formula & system & functional & remark & result \\
\hline
reaction Ti(N(CH3)2)2Cl2* → Ti(N(CH3)2)Cl2* + N(CH3)2* on Si-terminated C54-TiSi2(111) precovered with 5.1 I per nm² & A = 1.36 nm² & RPBE//rev-vdW-DF2 & the surface itself rearranges; any barrier to entering the layer is left out; only an estimate, as no saddle converged & apparent activation barrier, referenced to the gas-phase reactant 2.37 eV \\
loss of one H atom from adsorbed H2O to the Mo(321) surface, leaving OH* and H*, at a N(CH3)2 precoverage of 3.6 per nm² & A = 1.11 nm² & optB88-vdW//rev-vdW-DF2 & the same calculation in rev-vdW-DF2 missed its lab check on clean surfaces' barriers; any barrier to entering the layer is left out & apparent activation barrier, referenced to the gas-phase reactant -0.21 eV \\
loss of one H atom from adsorbed CH3CH(CH3)OH to the Ru(0001) surface, leaving CH3CH(CH2)OH* and H*, at a CH2CHCHCH2 precoverage of 2.0 per nm² & A = 1.02 nm² & RPBE//rev-vdW-DF2 & any barrier to entering the layer is left out & apparent activation barrier, referenced to the gas-phase reactant 1.33 eV \\
reaction ScCp2Cl* → ScCpCl* + (Cp)* on Al/Sc-terminated Al3Sc(111) precovered with 10.3 Sc per nm² & A = 2.03 nm² & rev-vdW-DF2 & this method missed its lab check on clean surfaces' barriers; the program warned about an electronic state; DFT didn't follow the whole path & apparent activation barrier, referenced to the gas-phase reactant -2.91 eV \\
reaction Si2Cl6* → 2 SiCl3* on Si-terminated CoSi2(111) precovered with 3.4 acac per nm² & 1.49 nm² cell, acac: acetylacetonate & RPBE//rev-vdW-DF2 & the layer has a lower arrangement that the search missed; counts from the reactant's rearranged layer; the top may be too high, as its layer is in a higher form than the reactant's; the barrier may be too low, as DFT didn't follow the whole path & apparent activation barrier, referenced to the gas-phase reactant 2.01 eV \\
fragmentation of surface-bound AlH(CH3)2 into AlH(CH3) and CH3 adsorbates on Al-terminated Al3Ta(110) after preadsorption of 17.9 × 10¹⁴ Ta atoms/cm² & A = 1.4 nm² & optB88-vdW//rev-vdW-DF2 & the same calculation in rev-vdW-DF2 missed its lab check on clean surfaces' barriers; the barrier may be too high, as the path starts above the reactants' lowest state; further bonds break past the saddle & apparent activation barrier, referenced to the gas-phase reactant -3.17 eV; transition-state energy relative to that on the clean surface, both referenced to the gas phase -2.04 eV \\
reaction Cu(acac)2* → Cu(CH3C(O)CHC(CH2)O)(acac)* + H* on Al-terminated θ-CuAl2(001) precovered with 16.4 H per nm² & 1.83 nm² cell, acac: acetylacetonate & r2SCAN+rVV10//rev-vdW-DF2 & the same calculation in rev-vdW-DF2 missed its lab check on clean surfaces' barriers; the barrier may be too high, as the path starts above the reactants' lowest state; the surface itself rearranges; the layer rearranges into a higher form than its reference, and a lower one may exist; may include a further rebuilding of the surface & apparent activation barrier, referenced to the gas-phase reactant -2.37 eV \\
the reaction Ir(acac)(CO)2* → Ir(CO)2* + acac* on Ir(111) precovered with 5.0 C2H5 per nm² & 1.61 nm² cell, acac: acetylacetonate & RPBE//rev-vdW-DF2 & DFT didn't follow the whole path & apparent activation barrier, referenced to the gas-phase reactant 5.85 eV; transition-state energy relative to that on the clean surface, both referenced to the gas phase 5.35 eV \\
elementary step RhCl(PF3)2* + * → RhCl(PF3)* + PF3* on Rh(100) & - & optB88-vdW//rev-vdW-DF2 & the same calculation in rev-vdW-DF2 missed its lab check; it probably has a faster way to split & apparent activation barrier, referenced to the gas-phase reactant -3.95 eV \\
WOF3–F bond-breaking step WOF4* → WOF3* + F* on Si-terminated t-WSi2(112) with 3.2 N(CH3)2 nm⁻² preadsorbed & A = 1.24 nm² & rev-vdW-DF2 & this method missed its lab check on clean surfaces' barriers; any barrier to entering the layer is left out; DFT didn't follow the whole path & apparent activation barrier, referenced to the gas-phase reactant -0.17 eV \\
the reaction SiHCl3* → SiHCl2* + Cl* on Si-terminated MnP-type RhSi(011) (axes b < a < c) precovered with 3.8 PF3 per nm² & 1.58 nm² cell & RPBE//rev-vdW-DF2 & - & apparent activation barrier, referenced to the gas-phase reactant 2.49 eV \\
SiHCl3* dissociation to SiHCl2* + Cl* on the (111) face of Si-terminated NiSi2 carrying 5.2 CH2CHCH2 per nm² & A = 1.15 nm² & rev-vdW-DF2 & this method missed its lab check on clean surfaces' barriers; the layer has a lower arrangement that the search missed; the surface itself rearranges; the search may have missed a lower arrangement of the layer; the barrier may be too low, as DFT didn't follow the whole path & apparent activation barrier, referenced to the gas-phase reactant 1.69 eV \\
the reaction Co(iPr-dad)2* → Co(CH3CH(CH3)NCHCNCH(CH3)CH3)(iPr-dad)* + H* on Co/Si-terminated CoSi(100) precovered with 3.8 I per nm² & 1.56 nm² cell, iPr-dad: 1,4-diisopropyl-1,4-diazabutadiene & optB88-vdW//rev-vdW-DF2 & the same calculation in rev-vdW-DF2 missed its lab check on clean surfaces' barriers; the search may have missed a lower arrangement of the layer; any barrier to entering the layer is left out & apparent activation barrier, referenced to the gas-phase reactant -1.75 eV \\
reaction AlCpI2* → AlI2* + (Cp)* on Al-terminated NiAl(100) & - & RPBE//rev-vdW-DF2 & - & apparent activation barrier, referenced to the gas-phase reactant -1.78 eV \\
decomposition of SiH3CH3* to SiH2CH3* + H* over Ni/Si-terminated NiSi(111) in the presence of coadsorbed CH3 (5.2 nm⁻²) & A = 1.16 nm² & rev-vdW-DF2 & this method missed its lab check on clean surfaces' barriers; any barrier to entering the layer is left out; DFT didn't follow the whole path & apparent activation barrier, referenced to the gas-phase reactant 0.26 eV \\
elementary step AlCl3* → AlCl2* + Cl* on IrAl(110) (Al/Ir termination) precovered with 7.8 Cl nm⁻² & A = 1.02 nm² & rev-vdW-DF2 & this method missed its lab check on clean surfaces' barriers; the layer rearranges into a higher form than its reference, and a lower one may exist; only an estimate, as no saddle converged & apparent activation barrier, referenced to the gas-phase reactant 1.22 eV \\